According to r2SCAN, MgAg₇ in No. 225 has an elastic shear modulus of 16 GPa and a Young's modulus (Y) of 47 GPa.
At the Meep, on r2SCAN with the gap of HSE06 level, Rb₃Y₂ScSe₆ in No. 12 shows an extinction ratio of the wire-grid polariser at a wavelength of 193 nm of 39.8 dB and a wire-grid transmission for the passed polarisation at 193 nm of 27 %.
According to a learned potential, harmonic, on a structure that the potential relaxed and DFT didn't, Be₃In₂Te₄ in No. 115 has a lowest Γ-point optical phonon frequency from a machine-learned potential (negative if imaginary) of -16 cm-1, a highest Γ-point phonon frequency without LO-TO splitting (machine-learning potential) of 542 cm-1, a minimum phonon frequency over cell-doubling q-points with a machine-learned interatomic potential (negative values denote imaginary frequencies) of -17 cm-1, a frequency of the most unstable phonon mode with a machine-learned interatomic potential (negative, or 0 if all modes are stable) of -18 cm-1 and a maximum phonon frequency (machine-learning potential) of 542 cm-1.
According to r2SCAN, Ti₄Pt₄AlGe₃ in No. 215 has a formation energy from the elements of -0.95 eV atom⁻¹.
At the r2SCAN level, Sr₃PbHf₄Ge₄O₂₀ in No. 5 shows a V/N of 14.1 A^3/atom.
According to r2SCAN, CsHf₃Sb₅ in No. 191 has a crystal density of 7.35 g/cm³, an E_hull (compound itself excluded from the hull) of 124 meV atom⁻¹, a cohesive energy of the solid of 4.08 eV atom⁻¹ and a DOS at the Fermi level of 0.57 per eV per atom.
According to HSE06+D3, Ge₂SiAs in No. 166 (temperature: 300) has a 4ph share of the total scattering rate of heat-carrying phonons at 300 K (HSE06 phonon BTE) of 9.1 % and a phonon mean free path at which the normalized cumulative κL reaches 0.5 (BTE with HSE06, T = 300 K) of 109.3 nm.
At the r2SCAN+rVV10 level, the (011̄1) surface plane of RhPt₂ in No. 164 shows a surface energy σ of 2.24 J m⁻².
At the PBEsol level, CaTi₃N₄ in No. 166 shows a formation energy from the elements of -1.73 eV atom⁻¹.
According to r2SCAN, the (112̄1) surface plane of Sc₃Ni₂In₃ in No. 189 (no spin) has a surface energy σ of 1.24 J m⁻².
According to Boltzmann equation in PET-MAD, on a structure that the potential relaxed and DFT didn't, BaLa₂ThO₆ in No. 164 (temperature: 300) has a direction-averaged lattice thermal conductivity at 300 K from the phonon BTE with a machine-learning interatomic potential of 2.57 W m-1 K-1, a phonon thermal conductivity in the direction of highest conductivity at 300 K from Boltzmann transport calculations with an ML potential of 2.84 W m-1 K-1, a min. principal κL (300 K, BTE, MLIP) of 2.03 W m-1 K-1, a ratio of largest to smallest principal lattice thermal conductivity at 300 K from the phonon Boltzmann equation with a machine-learnt potential of 1.40, a mean lattice contribution to the thermal conductivity at 300 K with all elements monoisotopic (Boltzmann equation, machine-learnt potential) of 2.58 W m-1 K-1 and an average phonon linewidth-to-frequency ratio at 300 K from the Boltzmann transport equation with a machine-learned interatomic potential of 4.30 %.
According to PBEsol, MgMo₂N₃ in No. 194 has a bulk elastic modulus of 291 GPa.
According to r2SCAN, post-titanite CaGe₂O₅ has a largest principal value of the r2SCAN BTE lattice thermal conductivity tensor at 300 K of 11.96 W m-1 K-1 and a r2SCAN lattice thermal conductivity to linear CTE ratio κL/α at 300 K of 1.48 MW/m.
According to r2SCAN, AuO in No. 15 has a crystal density of 11.04 g/cm³, an E_hull (compound itself excluded from the hull) of 4 meV atom⁻¹, a cohesive energy of the solid of 3.25 eV atom⁻¹ and a DOS at the Fermi level of 0.19 per eV per atom.
According to r2SCAN, PdSn2O6 in P42/mnm has a bulk elastic modulus of 212 GPa.
At the r2SCAN level, RbH in No. 194 shows a net magnetic moment μ of 0.00 Bohr magnetons per atom.
According to r2SCAN, MgZnSc6Ti8N16 in P222 has a difference in reflectivity between polarization directions at a wavelength of 633 nm of 1 points, a mean imaginary relative permittivity ε″ due to interband transitions in the 800–2500 nm range of 5.3, a mean absorption cross section per unit volume of a small sphere in water at wavelengths from 700 to 1350 nm of 23.2 μm² per μm³ and a mean absorption cross section per unit volume of a small sphere in water at wavelengths from 400 to 700 nm of 10.4 μm² per μm³.
At the r2SCAN level, the (10-10) surface of Sc3Os3Ge2B in P-62m shows a surface energy σ of 2.08 J m⁻².
According to anisotropic Eliashberg theory in r2SCAN, Nb₄CoGe in No. 124 (spin-orbit: if heavy) has an anisotropic Eliashberg Tc (r2SCAN, with any spin-orbit correction) of 3.8 K.
At the AMSET without the carriers' screening of phonons (r2SCAN's bands fitted to HSE06's, with spin-orbit coupling) level, Cu₄MgNb₂Te₈ in No. 115 shows a μh (AMSET, 600 K) of 20 cm²/Vs, a maximum p-type power factor at 600 K from AMSET of 13.2 μW/(cm K²), a thermoelectric power from AMSET for 10¹⁹ holes/cm³ at 600 K of 429 μV K⁻¹, a figure of merit zT at 600 K and optimal hole doping, using an assumed value of κl of 0.59, a μh (AMSET, 600 K, second-best axis) of 24 cm²/Vs and an intrinsic hole–polar-phonon scattering rate at 600 K of 75.0 per ps.
According to r2SCAN, LiInSeS in No. 156 has an elastic shear modulus of 22 GPa and a Young's modulus (Y) of 57 GPa.
At the r2SCAN+rVV10 level, IrB in F-43m shows a V/N of 12.8 A^3/atom.
At the HSE06 level, BaMgSn₂Te₂O₁₂ in No. 149 shows a calculated smallest direct band-gap energy Eg,dir of 4.44 eV.
According to Meep, on r2SCAN, Re₂Al in No. 139 has a contrast for dense lines and spaces on the mask of 92.1 % and a reticle-induced offset in best focus between two pitches of 8.4 nm.